Simulation summary

[HSE06] zinc-blende CdTe in F-43m, interstitial Ti: distance from the Ti atom to its nearest neighbour, Te (charge +3) = 2.72 Å, distance from the Ti atom to its nearest neighbour, Te (charge +2) = 3.09 Å, distance from the Ti atom to its nearest neighbour, Cd (charge +1) = 3.00 Å